Simulation summary

formula; symmetry; theory; real dielectric function ε_1(633 nm); imaginary relative permittivity (2nk) at 633 nm
Ga3InPd12; P4/mmm, tetragonal; DFT-r2SCAN; -4.8; 36